DFT results

compound & space group & method & remark & ΔH$_{mix}$ relative to SiSSe (P21/c) and GeSSe (P21/c) [meV/atom] \\
\hline
SiGe3S4Se4 & P1 & N12 & doubtful: it includes the strain energy of another functional's geometry & -0.129 \\
SiGeS2Se2 & P21 & r2SCAN+D3(BJ) & - & -0.260 \\